CdSn4Te5 [I4/mmm], (100) surface, 8.8 Å film
functional: PBEsol
electron affinity: 4.1 eV

Zr4Zn6Al3Sn3 [Fmmm]
functional: PBEsol
remark: doubtful
energy of mixing from Zr2Zn3Al3 and Zr2Zn3Sn3 in the Pmmm structure: -30.14 meV/atom

Pd12InSb3 [P4/mmm], neutral In-on-Pd antisite (site 3 of 5), 32-atom cell, from the pure elements
functional: MACE-MPA-0 (machine-learned potential)
formation energy: 0.8 eV

AsCl3Zn3 [Pm]
functional: HSE06
calculated widest gap near the Fermi level: 2.044 eV
calculated gap between filled and empty levels: 2.044 eV

C6Mo2Ti3W [C2/m], neutral carbon vacancy (VC) (next to 2 Mo, 3 Ti and 1 W), 36 atoms per supercell
functional: v2-sregTM
density of states within about 0.4 eV of the Fermi level: 0.353 states/eV per atom

Ba2Li2PSb [P-6m2], (11-20)-oriented surface, thickness t = 9.4 Å
functional: PBEsol
surface energy: 0.7 J/m2

GaSr3Zn3 [P-1], (0 0 1)-oriented surface, thickness t = 14.6 Å
functional: HSE06
remark: doubtful: the cell's symmetry or starting geometry may have kept it from a lower structure
work function: 3.3 eV

ordered In0.125Al0.875N [Cm], neutral aluminum vacancy (VAl) (site 2 of 5), 32 atoms per supercell
functional: PBEsol
remark: doubtful: the moment doesn't fit the electron count, so bands are partly filled on this k-mesh
net spin moment of the cell: 1.876 μB
largest spin moment on one atom: 0.427 μB

BrCrSe, antimony substitutional on selenium (SbSe) in a sheet, site fraction 1/12
functional: PET-OMat-S (machine-learned potential)
substitution energy: 1.9 eV

Cu2Rh [P-3m1], iron substitutional on rhodium (FeRh), site fraction 1/9
functional: PBEsol
density of states within about 0.4 eV of the Fermi level: 0.738 states/eV per atom
largest spin moment on one atom: 2.727 μB

AuHfPd2 [P4/mmm], (1 1 0)-oriented surface, thickness t = 9.7 Å
functional: r2SCAN
surface energy: 1.4 J/m2

wolframite-type MgMoO4 [P2/c], indium substitutional on molybdenum (InMo), site fraction 1/4
functional: r2SCAN
net spin moment of the cell: 3 μB
largest spin moment on one atom: 0.787 μB

Ca3In2Mg2 [Immm]
functional: BLYP
volume: 30 Å³/atom

HfPt4Se9Te [P3m1], neutral selenium vacancy (VSe) (site 1 of 9), 45-atom cell, μ_i = μ_i(pure element)
functional: MACE-MPA-0 (machine-learned potential)
remark: doubtful: it includes the strain energy of another functional's geometry
formation energy: 1.5 eV

Ag2Cu6NiRh3 [I4mm]
functional: HSE06
density of states within about 0.4 eV of the Fermi level: 0.398 states/eV per atom
spin polarisation near the Fermi level: -38.04 %
largest spin moment on one atom: 1.129 μB

ZnWO4 [P21/c], (010) surface, 7.0 Å film
functional: HISS
ionization energy: 9.1 eV